DFT results

* the reaction HCO* → CO* + H* on Si-terminated NbSi2(10-12): RPBE//rev-vdW-DF2 (remark: the surface itself rearranges) activation energy from the adsorbed reactant 1.14 eV
* CH2C(C)CH2 on Al-terminated Al3Ta(110): rev-vdW-DF2 shortest C–Al bond length between adsorbate and surface 1.97 Å, shortest C–Ta bond length between adsorbate and surface 2.40 Å, d_max(C-C) within the adsorbate 1.48 Å, r(C–H) within the adsorbate 1.10 Å
* a-Si3N4 with 4.3 NH2/nm² and 4.3 NH/nm², reaction N-H* + AlMe2(OiPr) → N-AlMe2* + iPrOH (AlMe2(OiPr) = isopropoxodimethylaluminium), supercell area of 1.16 nm²: optB88-vdW//r2SCAN+rVV10 (remark: not checked against measurements; its edge-sharing tetrahedra may be unusually reactive; one patch of a glass that a learned potential made; the slab has a lower form) reaction energy with the products still adsorbed, referenced to the separated reactants -1.65 eV, reaction energy to the fully separated products, referenced to the separated reactants -0.65 eV, by-product desorption energy 0.99 eV
* attack of aqueous F⁻ on the oxide of SiGe (modeled by the GeF3-OSiH3 cluster) with rupture of the Ge–O bond, 3 additional explicit H₂O, etchant at 1 mol L⁻¹, associative reaction path: ωB97M-V/SMD//B3LYP-D4 (remark: this method missed its lab check) gas-phase electronic contribution to ΔG‡ at 25 °C -21.1 kJ mol⁻¹, continuum solvation term of the activation Gibbs energy ΔG‡ at 25 °C 65.6 kJ mol⁻¹, zero-point energy contribution to the Gibbs free energy of activation at 25 °C -2.2 kJ mol⁻¹, ΔH_therm contribution to ΔG‡(25 °C) -0.3 kJ mol⁻¹, −TΔS contribution to ΔG‡ at 25 °C -0.7 kJ mol⁻¹
* hydroxylated monoclinic ZrO2(-111), with 4.5 bridging OH per nm², (1-ethyl-1,4-cyclohexadiene)(ethylbenzene)ruthenium adsorbed, 1.33 nm² cell: transition-state theory on r2SCAN+rVV10 (remark: not checked against measurements) Arrhenius activation energy of molecular desorption at 250 °C 1.03 eV, log10 of the prefactor of molecular desorption in s⁻¹ at 250 °C 18.3, 150 °C rate constant for desorption as the intact molecule, as log10(k/s⁻¹) 6.1, 250 °C rate constant for desorption as the intact molecule, as log10(k/s⁻¹) 8.4, 350 °C rate constant for desorption as the intact molecule, as log10(k/s⁻¹) 10.0, 450 °C rate constant for desorption as the intact molecule, as log10(k/s⁻¹) 11.1
* aqueous Ge(OH)3-OSiH3 + HCl reaction (Ge–O cleavage, SiGe oxide cluster model), 3 additional explicit water molecules, 1 M preassociated etchant, associative pathway: ωB97M-V/C-PCM//B3LYP-D4 (remark: this method missed its lab check; the change with temperature is unreliable) base-10 logarithm of the per-bond Eyring rate in s⁻¹ at 80 °C and a pre-associated etchant concentration of 1 mol L⁻¹ 7.3
* Hf0.5Zr0.5O2:Gd (Pca2₁, 6.25% cation-site substitution, 1.56% of O sites vacant for charge balance), (111) film, -2% biaxial strain, Hf15Zr15Gd2O63 SQS cell, homogeneous polarization switching with polar and spacer layers interchanged: r2SCAN meta-GGA (remark: not checked against measurements) transition-state energy for polarization switching, relative to the initial polar state 43.8 meV per formula unit, energy difference between the reversed and initial states at fixed dopant positions 20.8 meV per formula unit, half of the polarisation reversal 2P_s along the c-axis 50.6 μC cm⁻²
* HNMe2 adsorbed on bare monoclinic HfO2(001), not dissociated, surface concentration 0.95E14 cm-2: HSE06-D3//r2SCAN+rVV10 (remark: the surface is metastable, as it has a lower form) adsorption energy, negative when adsorption is favourable -1.70 eV
* silicon (100) surface in the 2×1 reconstruction with one fluorine atom at each end of every dimer, etch step F2(g) → F (on a further Si and a further Si) + F (on the site's own Si), with the surface's Si-Si parted (the first reaction of F2 near the Si-Si dimer bond of (*Si)2(*SiF)SiF; biaxially strained by +2%), in-plane cell area of 1.23 nm²: r2SCAN+rVV10 (remark: its k-points omit Γ, so the gap may be too wide) computed HOMO–LUMO gap of the thin slab before the step, including surface states 1.39 eV, computed band gap of the thin slab with adsorbed products, including surface states 1.04 eV
* amorphous In-Ga oxide (In:Ga = 1:1), Ga atom (bonded to 4 O; 2.78 Å from the defect) at interstitial H (charge -1; as a hydroxyl; nearest metals Ga at 2.4 Å, Ga at 2.5 Å, Ga at 2.5 Å, Ga at 2.8 Å and In at 2.9 Å): r2SCAN meta-GGA (remark: not checked against measurements; a learned potential made the glass; it may ionize in a larger cell; metals trap two of the electrons, and in HSE06 such forms are almost never as stable as charge +1; includes a lasting rearrangement of the glass; without the cell's charged background, about 0.2 eV higher per unit of positive charge; with the core hole its sign may differ) initial-state gallium 1s core-electron binding energy minus its mean value in the film without defects -0.12 eV, initial-state gallium 1s core-electron binding energy minus that of the same atom without the defect 0.06 eV
* Zr(NMe2)4 adsorbed on hydroxylated hexagonal La2O3(0001), with 10.0 OH per nm², coverage 0.83 per nm², intact: r2SCAN+rVV10 (remark: one of several forms of this termination; the surface is metastable, as it has a lower form) deformation energy of the surface 1.08 eV, E_def(adsorbate) 2.46 eV, ΔE_int of the deformed adsorbate and slab -5.67 eV, nonlocal dispersion contribution to the adsorption energy -0.92 eV
* gas-phase dissociation OsMe2 → OsMe + CH3: PBE0-D3(BJ)//ωB97X-D3(BJ) (remark: not checked against measurements) energy required to break the bond at T = 0 K 2.74 eV
* rutile TiO2 with 1 Hf for Ti in 8 formula units, stress-free, space group C2/m, the ideal rutile cell's axes a ≤ b: DFT-LDA (remark: the same calculation in PBEsol on the r2SCAN+rVV10 structure missed its lab check) optical dielectric constant along the a axis 6.90, relative permittivity at optical frequencies for E ∥ b 6.90, cc component of the high-frequency dielectric tensor ε_∞ 8.19
* triclinic hafnium zirconate in P-1, No. 2, germanium-for-zirconium substitution, ordered alloy: DD-RSH-CAM ε(0/-2) − E_v 4.56 eV, E_c − ε(0/-2) 1.95 eV
* decomposition of adsorbed CH3C(O)CCHC(CCH)CH(C)CH2 to adsorbed CH2CH(C)C(CCH)CHC and adsorbed CH3CO on the Ru(10-15) surface: RPBE//rev-vdW-DF2 (remark: not checked against measurements) reaction energy at infinite separation of the adsorbed species 0.20 eV
* bare W(100), one impact of a neutral 8 eV He atom, incident along the normal, on a line that passes 0.42 Å from W at the top and 1.76 Å from W 1.5 Å below the top, slab at 0 K, depths below the host's highest atom, negative above it: r2SCAN molecular dynamics (remark: one trajectory, not a mean) E_kin of the slab at 0.7 fs 0.00 eV, E_kin of the slab at 4 fs 0.00 eV, E_kin of the slab at 7.3 fs 0.00 eV, E_kin of the slab at 10.7 fs 0.00 eV, E_kin of the slab at 13.7 fs 0.10 eV, E_kin of the slab at 16.4 fs 0.42 eV